Calculated properties

crystal, space group, case, theory, mean interatomic distance between zirconium and its 3 nearest neighbouring atoms [angstrom], mean interatomic distance between hafnium and its 3 nearest neighbouring atoms [angstrom]
ordered Hf₁.₅Zr₁.₅CN, "Pm, monoclinic", periodic 1/1 multilayer, DFT (LDA), 2.255, 2.237